{"compound": "Si", "system": "(C_Si–H_i) defect complex, charge state -1", "method": "r²SCAN", "remark": "such values missed their lab check; one k-point can split like atoms by about 0.3 eV; the frozen core may make Si's shifts 10 to 20% too large", "ΔEB(Si 2p) relative to the perfect crystal (initial state, mean of 2 atoms 6.0 Å from the defect centre) [eV]": -0.35}
{"compound": "α-quartz SiO2", "system": "(B_Si–H_i) defect complex, charge state 0", "method": "r²SCAN", "remark": "such values missed their lab check", "defect-induced change in the 2p binding energy of one silicon atom 3.1 Å from the center of the defect (initial-state model, relative to the perfect crystal) [eV]": 0.02, "defect-induced change in the 1s binding energy of one oxygen atom 3.3 Å from the center of the defect (initial-state model, relative to the perfect crystal) [eV]": 0.30, "defect-induced change in the 2p binding energy of one silicon atom 3.5 Å from the center of the defect (initial-state model, relative to the perfect crystal) [eV]": -0.05, "defect-induced change in the 1s binding energy of one oxygen atom 3.5 Å from the center of the defect (initial-state model, relative to the perfect crystal) [eV]": 0.13, "defect-induced change in the 1s binding energy of one oxygen atom 3.7 Å from the center of the defect (initial-state model, relative to the perfect crystal) [eV]": -0.05, "defect-induced change in the 1s binding energy of one oxygen atom 3.9 Å from the center of the defect (initial-state model, relative to the perfect crystal) [eV]": 0.06}